First-principles data

rock-salt BaTe (Fm-3m)
functional: DFT-PBEsol
mean electronic relative permittivity: 6.250
long-wavelength refractive index (mean over directions): 2.500
birefringence (extraordinary less ordinary index): 0.000
experiment: electronic permittivity 5.66 (rock-salt), refractive index 2.44 (cubic, at 589 nm, 298 K)